First-principles data

C10H6N2O2 [P-1] was studied in r2SCAN+rVV10, where its splitting of the top two valence bands equals 0.23 eV.
C4H12O10Sr [P-1, no. 2] was studied in r2SCAN+rVV10, where its splitting of the top two valence bands equals 0.02 eV.
Within r2SCAN+rVV10, SrLaAgSe3 [Pnma, no. 62] is found to have a splitting of the top two valence bands of 0.00 eV.
Within r²SCAN, ZnO [P3m1, no. 156] is found to have a splitting of the top two valence bands of 0.00 eV.